Computed values

Q: What does transition-state theory on optB88-vdW//r2SCAN+rVV10 give for HfCl4 adsorbed on a full inhibitor layer of (dimethylamino)trimethylsilane (bound by SiMe3(NMe2) → SiC5H14N* + ½ H2; 2.2 per nm²) on Ru(10-10) (clean surface) (0.92 nm² cell, gas at 10 Pa) (remark: not checked against measurements; it binds more strongly between the inhibitors; its electronic state is in doubt; r2SCAN+rVV10's magnetism here may be an artefact; with estimated vibrations)?
A: The log10(equilibrium coverage) of the molecularly adsorbed species at 250 °C, as a fraction of sites and with reactions neglected is -5.5.